Computed values

Q: What does r2SCAN, Reuss's bound at 300 K give for orthorhombic ordered TiGe0.5Si1.5 (space group Pmma)?
A: The r2SCAN Reuss-averaged bulk modulus at 300 K is 119.3 GPa.

Q: What does r2SCAN, Reuss's bound at 300 K give for Ba4Sc3TcO12 (space group Im-3m)?
A: The r2SCAN Reuss-averaged bulk modulus at 300 K is 131.3 GPa.

Q: What does r2SCAN, Reuss's bound at 300 K give for tetragonal YCo2Si2 (space group I4/mmm)?
A: The r2SCAN Reuss-averaged bulk modulus at 300 K is 149.5 GPa.

Task: estimate the r2SCAN, Reuss's bound at 300 K result for monoclinic CaGe2O5 (space group C2/c).
Answer: r2SCAN Reuss-averaged bulk modulus at 300 K 102.2 GPa

Task: estimate the r2SCAN, Reuss's bound at 300 K result for B1 baria.
Answer: r2SCAN Reuss-averaged bulk modulus at 300 K 71.5 GPa
When BaO (Fm-3m) is measured, the bulk modulus is 66.2 GPa (halite, isothermal).